{"compound": "Ba2ZrTiO6", "space_group": "Amm2", "method": "DFT-LDA", "electron effective mass [m_e]": 0.62}
{"compound": "NbSeI₂", "system": "atomically thin sheet", "method": "AM05", "remark": "doubtful", "electron effective mass [m_e]": 0.37}
{"compound": "rhombohedral In₂AlGaO₆", "space_group": "R3, no. 146", "method": "HSE06@PBE", "calculated smallest direct gap [eV]": 3.491}
{"compound": "MoSe2", "system": "sheet", "method": "GGA-PBEsol", "electron affinity [eV]": 3.80}